Task: estimate the a mean-field microkinetic model on r2SCAN+rVV10//rev-vdW-DF2 (worse than guessing on published processes) result for thermal ALD of Ir on Ir(111) from Ir(MeCp)(cod), then NH3, then H2 (doses: 10 Pa for 2 s then 100 Pa for 10 s then 100 Pa for 10 s, with 5 s purges, cod: 1,5-cyclooctadiene) (remark: this model missed its lab check; the model has no sink for the precursor's carbon, so any that stays limits growth; self-limited growth).
Answer: net Ir atom uptake per ALD cycle at 400 °C 1.2 atoms/nm²